Calculated properties

When La4MgAgZn2 (R-3m) is calculated with r2SCAN, the stiffness coefficient c11 is 79.0 GPa, the stiffness coefficient c12 is 34.2 GPa, the stiffness coefficient c13 is 25.4 GPa, the stiffness coefficient c33 is 86.5 GPa, the stiffness coefficient c44 is 16.1 GPa and the stiffness coefficient c14 is -8.6 GPa.
We ran r2SCAN+rVV10 on C12H8CdI2N2 (C2/c) and found that its stiffness coefficient c44 is 3.7 GPa, its stiffness coefficient c55 is 8.0 GPa, its stiffness coefficient c66 is 1.0 GPa, its stiffness coefficient c15 is 2.1 GPa, its stiffness coefficient c25 is 2.2 GPa and its stiffness coefficient c35 is 2.2 GPa.
We ran r2SCAN on Ca4ZnAl3 (Pmm2) and found that its stiffness coefficient c11 is 26.6 GPa, its stiffness coefficient c12 is 27.5 GPa, its stiffness coefficient c13 is 27.3 GPa, its stiffness coefficient c22 is 95.3 GPa, its stiffness coefficient c23 is 22.0 GPa and its stiffness coefficient c33 is 68.9 GPa.
When BaCuCo2F8 (P-1) is calculated with r2SCAN+U, the stiffness coefficient c44 is 23.5 GPa, the stiffness coefficient c55 is 22.0 GPa, the stiffness coefficient c66 is 26.4 GPa, the stiffness coefficient c14 is 4.9 GPa, the stiffness coefficient c15 is -7.0 GPa and the stiffness coefficient c16 is 2.2 GPa.
We ran r2SCAN on TbPd2Ge2 (I4/mmm) and found that its stiffness coefficient c11 is 176 GPa, its stiffness coefficient c12 is 74.0 GPa, its stiffness coefficient c13 is 112 GPa, its stiffness coefficient c33 is 191 GPa, its stiffness coefficient c44 is 48.2 GPa and its stiffness coefficient c66 is 30.3 GPa.
When NaGe2N3 (Cmc2_1) is calculated with r2SCAN, the stiffness coefficient c44 is 102 GPa, the stiffness coefficient c55 is 68.7 GPa and the stiffness coefficient c66 is 65.7 GPa.
We ran r2SCAN+rVV10 on C16H14CoN4O2S2 (P-1) and found that its stiffness coefficient c44 is 11.4 GPa, its stiffness coefficient c55 is 3.5 GPa, its stiffness coefficient c66 is 7.5 GPa, its stiffness coefficient c14 is -2.5 GPa, its stiffness coefficient c15 is 1.0 GPa and its stiffness coefficient c16 is 6.9 GPa.
We ran r2SCAN+rVV10 on La5RhTe4 (I4/mmm) and found that its stiffness coefficient c11 is 85.9 GPa, its stiffness coefficient c12 is 58.8 GPa, its stiffness coefficient c13 is 22.2 GPa, its stiffness coefficient c33 is 130 GPa, its stiffness coefficient c44 is 19.4 GPa and its stiffness coefficient c66 is 60.5 GPa.
We ran r2SCAN on Ti5TaSb2 (P-4m2) and found that its stiffness coefficient c11 is 251 GPa, its stiffness coefficient c12 is 63.5 GPa, its stiffness coefficient c13 is 70.5 GPa, its stiffness coefficient c33 is 266 GPa, its stiffness coefficient c44 is 45.9 GPa and its stiffness coefficient c66 is 47.3 GPa.
We ran r2SCAN+rVV10 on Cu(O2)F2 (C2/m) and found that its stiffness coefficient c46 is -1.9 GPa.
When Ta2O3(SeO3)2 (P21/c) is calculated with r2SCAN, the stiffness coefficient c44 is 47.3 GPa, the stiffness coefficient c55 is 52.8 GPa, the stiffness coefficient c66 is 28.8 GPa, the stiffness coefficient c15 is -4.2 GPa, the stiffness coefficient c25 is -3.7 GPa and the stiffness coefficient c35 is -2.8 GPa.
We ran r2SCAN on barium carbide (C2/c) and found that its stiffness coefficient c46 is 6.5 GPa.